First-principles data

Within r2SCAN, an O atom (bonded to 2 In, 1 Ga and 1 Zn; 3.56 Å from the defect) at interstitial H (charge -1; as H on metal; nearest metals Ga at 1.7 Å, Ga at 1.8 Å, Ga at 2.5 Å, In at 2.8 Å and Ga at 3.2 Å) in a-InGaZnO₄ model prepared by cooling at 270 K/ps (remark: not checked against measurements; a learned potential made the glass; usually not the lowest form at this charge; includes a lasting rearrangement of the glass; without the cell's charged background, about 0.2 eV higher per unit of positive charge; with the core hole its sign may differ) is found to have an initial-state contribution to the O 1s binding energy shift from the average over O atoms in the defect-free film of -0.16 eV and an initial-state O 1s core-level binding energy shift relative to the same atom in the defect-free structure of -0.09 eV.